Simulation summary

Crystal, Symmetry, Case, Method, Remark, Result
gas-phase dissociation GaH2(NEt2) → GaH(NEt2) + H, -, -, B2GP-PLYP-D3(BJ)//ωB97X-D3(BJ), not checked against measurements, bond dissociation energy (BDE) at 0 K 3.40 eV
monoclinic HfO2, P21/c, "interstitial C, net spin 1 μB at charge +1 and 0 μB at charge 0", DD-r²SCAN, such values missed their lab check, "Eem for electron capture at q = +1 (vertical, if radiative) 0.78 eV; Franck-Condon photoionization energy for electron release from charge 0 3.95 eV"
CuSe2, Pnnm, "r2SCAN structure, axes c < a < b", r²SCAN, -, average carrier speed at the Fermi level 6.11 ×10⁵ m/s
gaseous SnClI, -, name: chloroiodotin, ωB97M-V//ωB97X-D3(BJ), "not checked against measurements; probably a little low, as the bonds to iodine come out too short", vertical EA 1.53 eV; anion VDE 1.87 eV
rutile SnO2, P42/mnm, "Zn on Sn's site, in its lowest form at each charge", DD-r²SCAN, not checked against measurements, "lowest eigenvalue of the elastic dipole tensor in charge state -2, with the Fermi level at the VBM (positive for lattice expansion) 2.0 eV; intermediate principal value of the force dipole tensor (elastic dipole, positive for dilation of the crystal) in the -2 charge state, EF at the valence band top 2.2 eV; highest elastic dipole principal value for the defect with charge -2, Fermi level at the top of the valence band (expansion positive) 5.8 eV"
diamond cubic elemental silicon, Fd-3m, "substitutional arsenic adjacent to substitutional platinum, charge 0, spin 1/2, about Cs symmetry, nucleus: As with 3 Si at 2.37 to 2.38 Å and 1 Pt at 2.43 Å, part of the defect, 2.43 Å from the atom with the most spin", PBEsol on HSE06 geometries, -, arsenic-75 quadrupolar coupling constant CQ -103 MHz; Voronoi spin population of the atom 0.017 electrons
2H-aluminium nitride, -, "aluminum vacancy, total magnetic moment 3 μB for q = 0 and 2 μB for q = -1", HSE06, such values missed their lab check, "lattice relaxation energy in charge state 0, starting from the relaxed structure of charge state -1 0.63 eV; Huang–Rhys factor S for relaxation in charge state 0 from the geometry of charge state -1 10; effective vibrational energy ħΩ of the charge 0 state along the 0/-1 configuration coordinate 52 meV; lattice relaxation energy in charge state -1, starting from the relaxed structure of charge state 0 0.64 eV; Huang–Rhys factor S for relaxation in charge state -1 from the geometry of charge state 0 9.1; effective vibrational energy ħΩ of the charge -1 state along the 0/-1 configuration coordinate 60 meV"
α-cristobalite SiO2(101) surface with a single-silanol density of 4.9 nm⁻², -, "reaction O-AlMe(OiPr)* + O3 → O-AlMe(OCMe2-OOOH)* (oxidant's insertion; following O-H* + AlMe2(OiPr) → O-AlMe(OiPr)* + CH4; the grafted Al is bonded to one O and one OH of the surface), lateral cell area of 1.63 nm²", r²SCAN+rVV10, not checked against measurements; a lower path may exist; a spin crossing wasn't calculated; one determinant describes ozone poorly; the saddle covers only part of the step, forward reaction barrier from the adsorbed state 0.49 eV; transition-state energy relative to the separated reactants 0.06 eV
phosphorus-doped SiGe (F-43m) with a dopant concentration of 3.7×10²⁰ atoms/cm³ (1.56% of the silicon replaced), -, "atomically ordered alloy, neutral dopants on a regular lattice, r2SCAN cell of the dopant-free crystal, SOC off", LAK on r²SCAN geometries, not checked against measurements, Fermi level position above the CBM 0.130 eV
Co substituting for Al at the Σ5 (310)[001] symmetric tilt grain boundary in CsCl-type NiAl, -, 3.86 solute atoms per nm², LDA, -, moment on the Co solute atom 1.28 μ_B
bismuth-doped SiGe (F-43m) with a dopant concentration of 2.2×10²⁰ atoms/cm³ (0.926% of the germanium replaced), -, "atomically ordered alloy, neutral dopants on a regular lattice, r2SCAN cell of the dopant-free crystal, SOC off", LAK on r²SCAN geometries, not checked against measurements, calculated undoped host band gap 1.112 eV
"oxygen interstitial defect in a-In-Ga-O, In/Ga = 2/1", -, "peroxo site, q = 0 geometry: d(O–Ga) = 1.90 Å, d(O–In) = 2.28 Å, d(O′–Ga) = 1.89 Å, d(O′–In) = 2.48 Å", DD-PBE0, "a learned potential made the glass; not checked against measurements, and a related check on crystals missed; one site in one model", charge-state transition level (0/2-) under the CBM 1.00 eV; charge-state transition level (0/2-) referenced to the VBM 2.17 eV
gaseous Ru(CO)4(CNMe)⁺, -, "doublet, cation of: tetracarbonyl(methyl isocyanide)ruthenium", ωB97X-D3(BJ), -, vibrational zero-point energy 2.232 eV
OH⁻ attack on a GaCl2(H2O)-AsH2 cluster representing GaAs with Ga–As bond rupture in aqueous medium, -, "3 more waters included explicitly, 1 mol dm⁻³ etchant, proceeds by hydrolysis", B3LYP-D4/C-PCM, "this method missed its lab check; the metal has fewer neighbors than in many solids, so may react far more easily than its film; the metal may hold too few waters; ωB97M-V's barriers on metals are below measured ones", increase in Gibbs energy at 25 °C across the pair of points setting the barrier in ωB97M-V 125.2 kJ mol⁻¹
"tetragonal Hf0.5Zr0.5O2 in P42/nmc with La at 6.25% of the cation sites, compensating O vacancies at 1.56% and non-compensating O vacancies at 3.12% of the O sites", -, "fully relaxed, single Hf15Zr15La2O61 SQS", LDA, "not checked against measurements; the tetragonal cell is distorted, and is tetragonal only on average", ε∞ (mean) 5.92
amorphous indium gallium zinc oxide with an atomic ratio of In:Ga:Zn = 1:3:6, -, "Zn atom (neighbours O at 1.88, 1.93 and 2.04 Å; H at 1.74 Å; nearest metal Zn at 2.96 Å; 1.74 Å from the defect) at interstitial H (charge 0; as H on metal; nearest metals Zn at 1.7 Å, Zn at 1.7 Å, Ga at 2.8 Å, Zn at 2.8 Å and Zn at 3.1 Å)", HSE06 on r²SCAN geometries, a learned potential made the glass; the structure isn't a minimum in HSE06; the isotropic part lacks core polarization; this form is never the stable one in HSE06, isotropic ⁶⁷Zn hyperfine coupling constant -74.7 MHz; principal value of A(⁶⁷Zn) with the smallest magnitude -62.1 MHz; ⁶⁷Zn hyperfine principal value (intermediate in magnitude) -69.8 MHz; largest-magnitude ⁶⁷Zn A-tensor principal component -92.2 MHz